crystal	symmetry	case	method	net magnetic moment μ [μ_B/atom]
WCo(10-10) surface	R-3m, No. 166	6.2 Å film	HSE06	0.81